Formula; Symmetry; Case; Theory; Remark; Result
tetragonal Mn3FeAl4; P4/mmm; -; LDA; -; "near-Fermi-level density of states (DOS, window half-width ≈ 0.2 eV) 0.794 states/eV per atom; near-EF spin polarization -55.47 %; maximum local spin moment 1.890 Bohr magnetons"
tetragonal ordered Nb0.8Ta0.2W; P4/mmm; -; r²SCAN; -; near-Fermi-level density of states (DOS, window half-width ≈ 0.2 eV) 0.671 states/eV per atom
YSn2; I41/amd; -; PBEsol; -; near-Fermi-level density of states (DOS, window half-width ≈ 0.2 eV) 0.475 states/eV per atom
monoclinic Mg2Al; C2/c; -; r²SCAN; -; "near-Fermi-level density of states (DOS, window half-width ≈ 0.2 eV) 0.418 states/eV per atom; Voigt–Reuss–Hill shear modulus 15.14 GPa; E_Hill 41.35 GPa; Poisson's ratio (Voigt–Reuss–Hill average) 0.365; longitudinal acoustic velocity (polycrystalline average) 5.840 km/s; transverse elastic wave velocity in the polycrystal 2.689 km/s"
U2Zr; P6/mmm; -; LDA; -; "near-Fermi-level density of states (DOS, window half-width ≈ 0.2 eV) 1.986 states/eV per atom; average electron speed at the Fermi level 1.994 10⁵ m/s"
tetragonal CaRuFeP2; I-4m2; in the SrRuFeP2 lattice; WC; -; near-Fermi-level density of states (DOS, window half-width ≈ 0.2 eV) 0.495 states/eV per atom
tetragonal Hf3FeIr2; P4/mmm; +2.4% biaxial (001) strain at constant perpendicular cell length; LDA; doubtful; near-Fermi-level density of states (DOS, window half-width ≈ 0.2 eV) 0.762 states/eV per atom
WMo6; C2/m; -0.8% biaxial strain in the (001) plane; PBEsol; -; "near-Fermi-level density of states (DOS, window half-width ≈ 0.2 eV) 0.618 states/eV per atom; E_strained − E_unstrained 2.712 meV/atom; average in-plane stress (σxx + σyy)/2 (tensile > 0) -3.382 GPa"
trigonal Ta5W; P-3m1; -; PBEsol; -; near-Fermi-level density of states (DOS, window half-width ≈ 0.2 eV) 1.120 states/eV per atom
monoclinic NbTe2; C2/m; -; LDA; -; near-Fermi-level density of states (DOS, window half-width ≈ 0.2 eV) 0.424 states/eV per atom
Hf4MoN4; I4/m; on the lattice of Hf4ZrN4; r²SCAN+SOC; -; near-Fermi-level density of states (DOS, window half-width ≈ 0.2 eV) 0.262 states/eV per atom
tetragonal Cs2Cd2SbBi; P4mm; -; LDA; -; near-Fermi-level density of states (DOS, window half-width ≈ 0.2 eV) 0.111 states/eV per atom
Nb8Mn; I4/mmm; -; PBEsol; -; near-Fermi-level density of states (DOS, window half-width ≈ 0.2 eV) 1.156 states/eV per atom
orthorhombic TiTaIrCo5; Pmm2; -; r²SCAN; -; "near-Fermi-level density of states (DOS, window half-width ≈ 0.2 eV) 0.754 states/eV per atom; Voigt–Reuss–Hill shear modulus 147.9 GPa; E_Hill 374.1 GPa; Poisson's ratio (Voigt–Reuss–Hill average) 0.265; longitudinal acoustic velocity (polycrystalline average) 6.103 km/s; transverse elastic wave velocity in the polycrystal 3.453 km/s"
rhombohedral CaGe2P2; R-3m; -; BLYP; -; near-Fermi-level density of states (DOS, window half-width ≈ 0.2 eV) 0.060 states/eV per atom
Ca2Fe2Ge2N; C2/m; -; r²SCAN; -; near-Fermi-level density of states (DOS, window half-width ≈ 0.2 eV) 0.446 states/eV per atom
rhombohedral Cd3Sn2S2Te3; R3m; in the Mg3Sn2S2Te3 lattice; PBEsol; -; near-Fermi-level density of states (DOS, window half-width ≈ 0.2 eV) 0.214 states/eV per atom
monoclinic B4N2PSb; Cm; -; r²SCAN+rVV10; -; near-Fermi-level density of states (DOS, window half-width ≈ 0.2 eV) 0.120 states/eV per atom
tetragonal MnFeGe2; P4/mmm; ε_biax = -1.5% in the (100) plane; PBEsol; -; "near-Fermi-level density of states (DOS, window half-width ≈ 0.2 eV) 0.727 states/eV per atom; average electron speed at the Fermi level 3.074 10⁵ m/s; near-EF spin polarization -35.30 %; maximum local spin moment 0.717 Bohr magnetons; E_strained − E_unstrained 5.930 meV/atom; average in-plane stress (σxx + σyy)/2 (tensile > 0) -5.345 GPa"
Ag4Mg5Al; P4/mmm; -; PBEsol; -; near-Fermi-level density of states (DOS, window half-width ≈ 0.2 eV) 0.296 states/eV per atom
tetragonal ZrPd; P4/nmm; -; MS-PBEl; -; "near-Fermi-level density of states (DOS, window half-width ≈ 0.2 eV) 0.881 states/eV per atom; average electron speed at the Fermi level 2.869 10⁵ m/s"
tetragonal Au8Ge; I4/mmm; -; r²SCAN+rVV10+SOC; doubtful; near-Fermi-level density of states (DOS, window half-width ≈ 0.2 eV) 0.307 states/eV per atom
orthorhombic Sc4SnSe3; Cmmm; ε_biax = -0.75% in the (010) plane; r²SCAN; -; "near-Fermi-level density of states (DOS, window half-width ≈ 0.2 eV) 0.444 states/eV per atom; E_strained − E_unstrained 1.550 meV/atom; average in-plane stress (σxx + σyy)/2 (tensile > 0) -1.580 GPa"
tetragonal Hf2Pt2Co2ZnGa; P-4m2; uniaxially strained by +0.75% along [110]; PBEsol; -; "near-Fermi-level density of states (DOS, window half-width ≈ 0.2 eV) 0.636 states/eV per atom; near-EF spin polarization -18.85 %; maximum local spin moment 0.968 Bohr magnetons; E_strained − E_unstrained -0.331 meV/atom; σ_uniaxial (tensile > 0) -0.734 GPa"